Simulation summary

According to DFT (r2SCAN), S substituting for As in chalcopyrite CdSnAs2 (I-42d) (1 in 20) (remark: doubtful) has a substitution energy of -0.24 eV.
According to SevenNet-0 (machine-learned potential), Bi_As in La2Pt3As (Fmmm, #69) (substituted fraction x = 1/6) has a substitution energy of 1.35 eV.
At the hybrid DFT (HSE06) level, Mo substituting for Mg in MgGeAs2 (I-42d) (1 in 8) shows a substitution energy of 3.10 eV.
According to PET-OMat-S (machine-learned potential), Sc substituting for Hf in Hf2TiInC (P2/m) (1 in 12) has a substitution energy of -0.35 eV.
At the hybrid DFT (HSE06) level, Ta_Hf in Hf2Pd9Sn (P4/mmm, #123) (substituted fraction x = 1/4) shows a substitution energy of 1.99 eV.
At the r2SCAN+rVV10 level, Mn substituting for Pd (10-fold site) in a sheet of Pd5SnSe2 (1 in 20) shows a substitution energy of -0.48 eV.
At the PET-OMat-S (machine-learned potential) level, Ni substituting for Co (11-fold site) in MnCo5Ge3 (P63/mcm) (1 in 20) (remark: not the ground state) shows a substitution energy of -0.21 eV.
According to DFT-PBEsol, Cd_Ta in α-ditantalum carbide (substituted fraction x = 1/18) has a substitution energy of 3.70 eV.